First-principles data

rhombohedral ordered Sb2S1.5Se0.5Te (R3m, No. 160), I_S defect (site 2 of 3), dopant: I, 16.7%
functional: rVV10
remark: doubtful
net magnetic moment of the simulation cell (spin only): 0.388 Bohr magnetons
largest single-site spin moment (m_max): 0.073 Bohr magnetons

tetragonal V-W compound VW (P4/nmm, No. 129)
functional: PET-OMAD-S (machine-learned potential)
enthalpy of formation: -0.06 eV/atom

In3GaAl3P7 (Imm2), Hf substituting for In (site 1 of 3), 1 in 6
functional: hybrid DFT (HSE06)
remark: doubtful: a missing or small moment may come from starting with too little spin, or none
calculated maximum gap around the Fermi energy: 1.562 eV
net magnetic moment of the simulation cell (spin only): 0.000 Bohr magnetons
largest single-site spin moment (m_max): 0.000 Bohr magnetons

Ga2Al3P5 (Cm)
functional: MN15-L
median optical transition energy E_med: 5.407 eV

tetragonal cesium gold bromide Cs2AuBr7(1 0 0) slab (I4/mmm, No. 139), slab thickness = 15.9 Å
functional: DFT (PBEsol)
electron affinity: 5.13 eV

orthorhombic Cu2SiO3(1 1 0) slab (Cmc2_1, No. 36), slab thickness = 4.7 Å
functional: DFT (LDA)
electron affinity: 4.95 eV

orthorhombic potassium copper sulfide KCuS (Pnma, No. 62), Te_S defect, substituted fraction x = 1/8
functional: hybrid DFT (HSE06)
energy of substitution: 0.72 eV

tetragonal yttrium iron germanide YFeGe(1 0 0) slab (I4/mmm, No. 139), slab thickness = 6.0 Å
functional: DFT (PBEsol)
surface formation energy: 1.71 J m-2